Calculated properties

Ni$_{7}$Mo$_{6}$(11$\bar{2}$6) surface (space group R$\bar{3}$m) by r2SCAN meta-GGA → E$_{surf}$ 2.87 J m⁻²
Nb2Be17 (space group R-3m) by r2SCAN meta-GGA → D$_{calc}$ 3.35 g/cm3, signed distance to the hull of all other phases (positive above) -34 meV/atom, cohesive energy (E$_{coh}$) 4.29 eV/atom, density of states at the Fermi level 0.20 per eV per atom [experimental value: density = 3.28 g/cm³ (hexagonal, theoretical density)]
Al$_{2}$CuV(111) surface (space group P4/mmm) by r²SCAN+rVV10 → E$_{surf}$ 1.95 J m⁻²
CaLaAl (space group P63/mmc), (10-12) surface by r2SCAN meta-GGA → work function Φ 3.13 eV
anti-K2NiF4-type Bi$_{2}$Ca$_{4}$O by r2SCAN meta-GGA → r2SCAN electronic dielectric constant 8.69
Tl23Mg4AuCl32 (space group Cmmm) by HSEsol → ΔE$_{f}$ -1.18 eV/atom
Ag$_{2}$RaGeS$_{4}$(001) surface (space group I$\bar{4}$2m) by r2SCAN meta-GGA (remark: may be polar) → E$_{surf}$ 0.71 J m⁻²
Pb$_{2}$AlHf$_{5}$ (space group I4/mcm) by r2SCAN meta-GGA → elongation of the equilibrium crystal shape 1.1, Wulff shape flatness 1, percentage of total facet area from the dominant form in the equilibrium morphology 25 %, average surface energy of the equilibrium crystal shape 1.58 J m⁻², E$_{f}$ of a 5 nm nanoparticle 0.003 eV/atom, ECS sphericity 0.97
PbS3 (space group P21/m) by optB86b-vdW → ΔE$_{f}$ -0.23 eV/atom
1T-VTe$_{2}$ (space group P$\bar{3}$m1) by vdW-DF-cx → largest site-resolved magnetic moment 0.97 μ_B, μ_0M_s 0.00 T, absolute value of the spin polarization at E$_{F}$ 0.00 %, energetic preference for ferromagnetism over the lowest-lying alternative ordering -17 meV per magnetic atom
AgCu$_{7}$ (space group P4/mmm) by r2SCAN meta-GGA → ΔE$_{f}$ 0.05 eV/atom
Pt$_{3}$Y$_{4}$ (space group R$\bar{3}$) by r2SCAN meta-GGA → shear modulus 23 GPa, Young's modulus 64 GPa
CrB$_{31}$N$_{32}$ (space group Imm2) by r²SCAN+rVV10 (remark: the magnetic order is undecided) → magnetic moment per atom 0.05 Bohr magnetons per atom
tialite (TiAl$_{2}$O$_{5}$), (011) surface by r2SCAN meta-GGA → r²SCAN adsorption energy E$_{ads}$ of molecularly adsorbed H$_{2}$ -0.07 eV
GaCu$_{7}$ (space group Fm$\bar{3}$m) by r2SCAN meta-GGA → D$_{calc}$ 9.06 g/cm3, signed distance to the hull of all other phases (positive above) 3 meV/atom, cohesive energy (E$_{coh}$) 3.82 eV/atom, density of states at the Fermi level 0.25 per eV per atom
MgCaSi (space group Pnma) by r²SCAN+rVV10 → shear modulus 45 GPa, Young's modulus 106 GPa